First-principles data

a-InGaZnO4 (cooling rate 270 K/ps), O atom (bonded to 2 In, 1 Ga and 1 Zn; to 1 In, 1 Ga and 1 Zn without the defect; 3.67 Å from the defect) at an O vacancy holding one H (charge -1; as H on metal; the missing O was bonded to 1 In and 3 Zn; nearest metals In at 1.6 Å, In at 1.8 Å, Zn at 2.0 Å, Zn at 3.6 Å and In at 3.9 Å) by LAK on r²SCAN geometries (remark: such values missed their lab check; a learned potential made the glass; metals trap two of the electrons, and in HSE06 such forms are almost never as stable as charge +1; includes a lasting rearrangement of the glass) => electric quadrupole coupling constant C_Q of the O-17 nucleus 3.78 MHz